Calculated properties

With r²SCAN, we obtain for orthorhombic manganese cobalt silicide (MnCo6Si) (Amm2, No. 38) a volume per atom of 11 Å³ per atom.